- Ba2C3CaN6 in C2/m, #12: WC (remark: doubtful: it includes the strain energy of another functional's geometry) mixing energy relative to CaCN2 and BaCN2 in the R-3m structure 8.793 meV/atom
- BaC3Ca2N6 in C2/m, #12: WC (remark: doubtful: it includes the strain energy of another functional's geometry) mixing energy relative to CaCN2 and BaCN2 in the R-3m structure 11.75 meV/atom